Calculated properties

At the r²SCAN level, a random alloy of Co2MnGe0.5Sn0.5 in Fm-3m, #225 shows a ΔHf of -0.19 eV/atom. At the r2SCAN with HSE06 band edges level, Se_O in monoclinic gallium(III) oxide (4i site at (0.16, 0, 0.61)) (remark: further charges may be stable) shows a transition level (4+/2+) above Ev of 1.18 eV, a transition level (4+/2+) below Ec of 3.00 eV, a transition level (2+/0) above Ev of 1.61 eV and a transition level (2+/0) below Ec of 2.56 eV. At the r2SCAN+rVV10 with HSE06 band edges level, Cl_Se in monoclinic hafnium triselenide (HfSe3) in P21/m, #11 (Wyckoff position 2e (0.74, 0.25, 0.45), at the chemical potential limit most favorable to the defect) shows a formation energy for EF in the middle of the band gap of 0.66 eV. At the HSE06 level, Li_Be in tetragonal HgBeSe2 in I-42d, #122 (remark: further charges may be stable) shows a transition level (+/-) above Ev of 0.16 eV and a transition level (+/-) below Ec of 1.70 eV. At the r²SCAN level, tetragonal BaCo2Ge2(101) in I4/mmm, #139 (outermost layer Ge, subsurface Co) shows a surface relaxation Δz of the outer Ge atoms (relative to the slab center, outward positive) of 0.12 Å. At the r2SCAN+rVV10 with HSE06 band edges level, V_Cu in orthorhombic Cu2CdSiTe2Se2 in Fmm2, #42 shows an acceptor level (0/-) above Ev of 0.04 eV and an acceptor level (0/-) below Ec of 1.14 eV. At the r²SCAN level, tetragonal Y5PdAl4(001) in P4/mmm, #123 (outermost layer Y, subsurface Pd and, on the other side, outermost layer Al, subsurface Y, Al, Y, Al, Y and Al) shows an averaged surface energy E_surf of 1.45 J/m2 and a directionally averaged mean tensile surface stress f of 0.7 N/m. At the r²SCAN level, rhombohedral Sc3C(01-12) in R-3m, #166 (outermost layer Sc, subsurface ScC) shows a WF of 2.77 eV. At the r²SCAN level, tetragonal ordered ZnSn0.5Si0.5As2(101) in I-42m, #121 (outermost layer As, subsurface Zn, from the bulk band edges) shows an ionization potential (IP) of 4.94 eV. At the r²SCAN level, tetragonal BaPdF4(112) in I4/mcm, #140 (outermost layer F, subsurface 2 F, from the bulk band edges) shows an ionization potential (IP) of 6.04 eV. At the r²SCAN level, tetragonal Ca5Pd2In(001) in I4/mcm, #140 (outermost layer 2 Ca, subsurface CaPd2) shows a WF of 2.87 eV. According to r2SCAN+rVV10, monoclinic AgMo6Te6(20-1) in C2/m, #12 (outermost layer Te, subsurface Te and Mo) has a surface relaxation Δz of the outer Te atoms (relative to the slab center, outward positive) of 0.01 Å. According to r2SCAN with HSE06 band edges, V_P in 2-manganese tetraphosphide in P-1, #2 (2i site at (0.3, 0.65, 0.42)) (remark: further charges may be stable) has a transition level (0/2-) above Ev of 1.00 eV, a transition level (0/2-) below Ec of 0.53 eV, a triple acceptor level (2-/3-) above Ev of 1.43 eV and a triple acceptor level (2-/3-) below Ec of 0.10 eV. At the r2SCAN with HSE06 band edges level, Co_Cd in cubic cadmium sulphide in F-43m, #216 shows a photoluminescence linewidth at room temperature for recombination of a conduction-band electron with the defect in charge state +1 of 0.29 eV. At the HSE06 level, the C_Si–B_Si pair in β-silicon nitride in P63/m, #176 (remark: some electrons of B_Si–C_Si(-4) may be the host's own; B_Si–C_Si(-4) may not be converged; C_Si(-4) can rearrange into a lower defect; some electrons of C_Si(-4) may be the host's own; C_Si(-4) may not be converged) shows an association energy for Fermi energy at the conduction band edge (energy released on pairing) of -1.08 eV. According to r2SCAN with HSE06 band edges, V_Hf in hexagonal Hf2N2Se in P63/mmc, #194 has an E_ZPL (electron capture, initial charge -3) of 0.85 eV, a reorganization energy for electron capture by the q = -3 defect of 0.52 eV, an average phonon energy ⟨ħω⟩ for electron trapping at a defect of charge -3 of 43 meV, a lower-bound Huang-Rhys factor for capture of an electron by the defect with charge -3 of 12.2 and a classical barrier height Eb for radiationless electron capture at defect charge -3 of 0.05 eV. At the HSE06 level, orthorhombic V2SiO4(110) in Pnma, #62 (outermost layer 2 O, subsurface SiO, from the bulk band edges) shows a conduction band minimum below the vacuum level of 2.28 eV. At the r2SCAN+U+rVV10 level, rhombohedral NiI3 in R-3, #148 shows a vertical distance between the top and bottom atoms of a layer of 3.25 Å, a single-layer strain on separation from the parent crystal of 0.0 %, an interlayer distance in the bulk crystal of 6.87 Å and a shortest interlayer contact distance d_min of 4.23 Å. According to DD-RSH-CAM, O vacancy in Ba5SrO6 in C2/m (site 8j at 0.24 0.34 0.74) (remark: further charges may be stable) has a double donor level (2+/+) above Ev of 3.23 eV and a double donor level (2+/+) below Ec of 1.55 eV. According to r2SCAN+rVV10, trigonal nickel gallium sulfide (NiGa2S4) in P-3m1, #164 has a single-layer strain on separation from the parent crystal of 0.0 %, an interlayer distance in the bulk crystal of 12.02 Å and a shortest interlayer contact distance d_min of 3.81 Å. According to r²SCAN, monoclinic Sr2W2N5(001) in C2/m, #12 (outermost layer N, subsurface Sr) has an E_surf of 0.71 J/m2. According to r2SCAN+rVV10, monoclinic Ba2GdCl7(010) in P21/c, #14 (outermost layer Cl, subsurface Ba) has an E_surf of 0.48 J/m2. At the r2SCAN with HSE06 band edges level, Fe vacancy in FeAl3 in P42/mnm shows a ZPL (h⁺ capture at q = -1) of 0.35 eV, a Franck–Condon relaxation energy on hole trapping by the -1 charge state of 0.06 eV, a PL peak position for radiative hole capture by the -1 charge state of 0.28 eV and a FWHM at room temperature of the luminescence from hole capture by a centre of charge -1 of 0.13 eV. At the r²SCAN level, tetragonal NdRh2P2(001) in P4/nmm, #129 (outermost layer Nd, subsurface Rh and, on the other side, outermost layer P, subsurface 2 Rh) shows an averaged surface energy E_surf of 1.69 J/m2 and a directionally averaged mean tensile surface stress f of -0.8 N/m. According to r2SCAN+rVV10 with HSE06 band edges, Nb_Zr in monoclinic ordered ZrSe0.5S1.5 in C2/m, #12 (4i site at (0.25, 0, 0.12)) has a number of unpaired spins in charge state +1 of 0.00, a number of unpaired spins in charge state 0 of 1 and a number of unpaired spins in charge state -1 of 2. According to r²SCAN, a neutral Eu vacancy in EuMgH4 in Cmc21 (Eu-rich) has a defect formation energy (no ionic relaxation) of 3.93 eV and a variation of the total magnetic moment of -9 μB. At the r2SCAN with HSE06 band edges level, Li_i in 10H-silicon carbide in P3m1, #156 (under the most favorable growth conditions for the defect) shows a ΔEf(q = +1) with the Fermi energy at the VBM of -0.13 eV and a ΔEf(q = 0) with the Fermi energy at the VBM of 2.71 eV. At the r2SCAN with HSE06 band edges level, Ge_P in cubic cobalt triphosphide (CoP3) in Im-3, #204 (under the most favorable growth conditions for the defect) shows a ΔEf(q = 0) with the Fermi energy at the VBM of 0.07 eV and a ΔEf(q = -1) with the Fermi energy at the VBM of 0.08 eV. At the HSE06 level, Zr on Sc's site in CaAgScS3 in P21/m shows a donor level (+/0) above Ev of 1.53 eV and a donor level (+/0) below Ec of 0.03 eV. At the r2SCAN with HSE06 band edges level, Ga vacancy in BaNdGaO4 in P212121 (remark: further charges may be stable; 4f levels left out) shows a donor level (+/0) above Ev of 1.64 eV, a donor level (+/0) below Ec of 3.84 eV, an acceptor level (0/-) above Ev of 1.64 eV, an acceptor level (0/-) below Ec of 3.84 eV, a double acceptor level (-/2-) above Ev of 1.73 eV and a double acceptor level (-/2-) below Ec of 3.75 eV. At the r2SCAN with HSE06 band edges level, Ti_Ga in gallium arsenide (GaAs) shows an E_ZPL (electron capture, initial charge +1) of 0.80 eV, a reorganization energy for electron capture by the q = +1 defect of 0.11 eV, an average phonon energy ⟨ħω⟩ for electron trapping at a defect of charge +1 of 27 meV, a lower-bound Huang-Rhys factor for capture of an electron by the defect with charge +1 of 4.2, a classical barrier height Eb for radiationless electron capture at defect charge +1 of 1.04 eV and a photoluminescence peak energy for radiative recombination of a conduction-band electron with the defect in charge state +1 of 0.69 eV. According to HSE06, the Sr_Hf–Lu_Hf pair in baddeleyite-type hafnia (remark: the host may rearrange around Lu_Hf–Sr_Hf(-1)) has a metastable double acceptor level (-/2-) above Ev of 1.90 eV and a metastable double acceptor level (-/2-) below Ec of 3.79 eV.